Computed values

| Formula | Symmetry | Case | Functional | Largest eigenvalue of κ$_{lat}$ (r2SCAN, phonon BTE, T = 900 K) [W m-1 K-1] | Directionally averaged lattice thermal conductivity κ$_{l}$ at 900 K for a monoisotopic composition (Peierls–Boltzmann equation, r2SCAN) [W m-1 K-1] | Four-phonon contribution to the total scattering rate of heat-carrying phonons at 900 K (BTE, r2SCAN) [%] | Mean free path above which phonons carry half of the heat at 900 K (Boltzmann transport, r²SCAN) [nm] | aa component of the lattice thermal conductivity tensor at 900 K (BTE with r2SCAN force constants) [W m-1 K-1] | κ$_{ph}$(900 K) parallel to b from the Peierls–Boltzmann equation at the r²SCAN level [W m-1 K-1] |
|---|---|---|---|---|---|---|---|---|---|
| ordered CaGe$_{0.5}$Si$_{0.5}$N$_{2}$ | Pc | temperature: 900 | r²SCAN | 5.33 | 4.28 | 13.2 | 25.4 | 3.54 | 3.93 |